First-principles data

MS0 gives a neutral vacant Bi site in MgAu$_2$Bi [P4/mmm] (32 atoms per supercell, pure elements as reference) (remark: doubtful: it includes the strain energy of another functional's geometry) an E$_f$ of 0.54 eV.
DFT-HSE06 predicts that Ge$_2$Mg$_2$S$_3$Te [Cm] has a formation energy from the elements of -0.70 eV/atom.
SevenNet-0 (machine-learned potential) predicts that SnGeSi$_4$ [P3m1] has a B$_0$ of 64 GPa.
r2SCAN+rVV10 gives Sr3Au4Al2 [C2/m] an electronic DOS in a window of about ±0.2 eV centered on the Fermi energy of 0.541 states/eV per atom.
DFT (LDA) predicts that Sn substituting for Bi in Bi2O2Te [I4/mmm] (1 in 10) has a calculated E$_{gap}$ (HOMO-LUMO) of 0.000 eV.
PBE0 predicts that Ce on the Ta site in Ta$_2$O$_5$ [Pmmn] (25% Ce-doped) (remark: doubtful: the moment doesn't fit the electron count, so bands are partly filled on this k-mesh) has a calculated largest eigenvalue gap in the neighborhood of the Fermi level of 2.277 eV, a calculated E$_{gap}$ (HOMO-LUMO) of 0.000 eV, a total magnetic moment per cell of 0.875 μB and a largest local spin magnetic moment μ$_{spin}$ of 0.393 μB. In the lab, undoped Ta2O5 (phase not stated) shows a band gap of 3.9 eV.
DFT-r2SCAN predicts that a (100) surface slab of TaGeSb (roughly 7 angstroms thick, using the ordered phase's crystallographic axes, outermost tantalum atoms replaced by niobium) has an electronic DOS in a window of about ±0.2 eV centered on the Fermi energy of 0.762 states/eV per atom.
DFT (LDA) gives Hg$_3$Zn$_3$Se$_2$Te$_4$ [Pmm2] a calculated E$_{gap}$ (HOMO-LUMO) of 0.046 eV.
vdW-DF3-opt1 gives the Ca$_4$IrCu (001) surface [C2/c] (5.3 Å thick) (remark: doubtful) an electronic DOS in a window of about ±0.2 eV centered on the Fermi energy of 0.698 states/eV per atom.
DD-PBE0 gives Na$_2$PbMnBr$_6$ [R3] a calculated largest eigenvalue gap in the neighborhood of the Fermi level of 4.457 eV, a calculated E$_{gap}$ (HOMO-LUMO) of 4.457 eV and a largest local spin magnetic moment μ$_{spin}$ of 4.657 μB.
DFT-r2SCAN predicts that the BaMg$_2$Ag$_4$Zn (11$\bar{2}$0) surface [R$\bar{3}$m] (9.2 Å thick) (remark: doubtful) has an electronic DOS in a window of about ±0.2 eV centered on the Fermi energy of 0.441 states/eV per atom.
DFT-r2SCAN predicts that the PbSnS$_2$ (010) surface [Pmmn] (8.8 Å thick) (remark: doubtful: it includes the strain energy of another functional's geometry) has a γ$_{surf}$ of 0.23 J/m².
N12 gives Ga$_4$Al$_3$InAs$_6$Sb$_2$ [Cm] (remark: doubtful: it includes the strain energy of another functional's geometry) a mixing enthalpy with respect to Cmm2 Ga$_2$Al$_2$As$_3$Sb and Cmm2 Ga$_2$In$_2$As$_3$Sb of 6.677 meV/atom.
DFT-HSE06 predicts that ScCr3W2 [Cm] has a cell volume per atom of 14.2 Å³/atom.
DFT-PBEsol gives the (100) surface of Sr2Cu2Zn [Immm] (6.3 Å film) a γ$_{surf}$ of 0.76 J/m².
PET-OMat-S (machine-learned potential) predicts that a neutral vacant Nb site (site 1 of 2) in Nb$_3$CN$_2$ [Immm] (30 atoms per supercell, pure elements as reference) has an E$_f$ of 1.69 eV.
DFT-PBEsol predicts that a neutral In vacancy in Ir6InAl [P4/mmm] (32-atom cell, from the pure elements) has an E$_f$ of 2.19 eV.
DFT-r2SCAN gives a neutral B interstitial in MgTi2Rh3 [P4/mmm] (24-atom cell) a greatest distance moved by any host atom of 0.530 Å.
WC predicts that a (0001) surface slab of Pt$_2$AuSn$_4$ (roughly 9 angstroms thick, using the ordered phase's crystallographic axes, outermost tin atoms replaced by aluminum) has a calculated electronic band gap of 0.00 eV.
MACE-MPA-0 (machine-learned potential) gives Ni substituting for Pd (site 2 of 3) in Pd3Au2Cu3 [Pmmm] (1 in 12) a substitutional energy of 0.56 eV.
DFT-PBEsol gives Mg$_3$Y$_2$ [P4/mmm] an electronic DOS in a window of about ±0.4 eV centered on the Fermi energy of 0.842 states/eV per atom.
PET-OMat-S (machine-learned potential) predicts that Sc$_8$Ag$_4$ZnCd$_3$ [Fmm2] has a polycrystalline transverse sound velocity of 2.288 km s⁻¹ and a Debye temperature from elastic constants of 276.8 K.
DFT-PBEsol gives the BiInO$_3$ (001) surface [Pnma] (5.6 Å thick) a calculated minimum direct band gap of 2.533 eV.
rev-vdW-DF2 predicts that Mg substituting for W in hexagonal WSi2 [P6222] (1 in 9) (remark: doubtful: it includes the strain energy of another functional's geometry) has a substitutional energy of 2.08 eV.
DFT-PBEsol predicts that Zn(Al) (next to 6 Al, 3 Cu and 3 W) in WMoCu₂Al₈ [P312] (1 in 24) has an electronic DOS in a window of about ±0.4 eV centered on the Fermi energy of 0.560 states/eV per atom.
DFT-PBEsol predicts that Cl on the O site in UOTe [P4/nmm] (on 1 of 8 sublattice sites) (remark: doubtful) has a substitutional energy of 4.57 eV.
DFT (LDA) gives NbSn$_2$PtTe$_7$Se [Pm] (remark: doubtful: it includes the strain energy of another functional's geometry) a mixing enthalpy with respect to P2/m NbSn$_2$PtTe$_8$ and P2/m NbSn$_2$PtSe$_8$ of 8.437 meV/atom.
DFT-HSE06 predicts that Sb on the As site in BaRh$_2$SnAs [I4mm] (on 1 of 5 sublattice sites) has an electronic DOS in a window of about ±0.4 eV centered on the Fermi energy of 0.366 states/eV per atom.
MACE-MPA-0 (machine-learned potential) predicts that I on the Te site (site 2 of 3) in Hg$_3$Zn$_2$Te$_5$ [F222] (on 1 of 15 sublattice sites) has a substitutional energy of 0.05 eV.
optB88-vdW gives ZrSeTe [P2$_1$/m] an electronic DOS in a window of about ±0.2 eV centered on the Fermi energy of 0.150 states/eV per atom.
DFT-r2SCAN gives As on the Ge site in GeSi$_{11}$ [R3] (on 1 of 4 sublattice sites) a lattice parameter a of 6.665 Å, a cell parameter along the c axis of 19.01 Å, a mean distance between the dopant and its 4 nearest neighbours of 2.429 Å and a per-atom volume change ΔV/V$_0$ of -0.117 %.
HSE12 predicts that the Cr$_8$Ru (110) surface [I4/mmm] (18.1 Å thick) (remark: doubtful: it includes the strain energy of another functional's geometry) has a γ$_{surf}$ of 4.16 J/m².